Computed values

gaseous SbFCl (name: chlorofluoroantimony) was studied in ωB97X-D3(BJ), where its Hirshfeld charge on Sb equals 0.43 e, its Hirshfeld charge on F equals -0.26 e, its Hirshfeld charge on Cl equals -0.17 e, its spin population (Hirshfeld) of the antimony atom equals 0.86, its spin population (Hirshfeld) of the fluorine atom equals 0.06 and its spin population (Hirshfeld) of the chlorine atom equals 0.08.